DFT results

Calculations on a-InGaZnO4 (cooling rate 270 K/ps) (defect-free, quenched sample 1) with LAK ΔSCF on r2SCAN geometries (remark: such values missed their lab check; a learned potential made the glass) yield a change in the site-averaged binding-energy spacing ΔE_B(O 1s − In 3d) on going from crystalline In2O3 to the sample of 0.12 eV, a shift in mean XPS binding energy difference (O 1s − Ga 2p), referenced to crystalline β-phase Ga2O3 of -0.23 eV and a change in the site-averaged binding-energy spacing ΔE_B(O 1s − Zn 2p) on going from crystalline ZnO to the sample of -0.36 eV.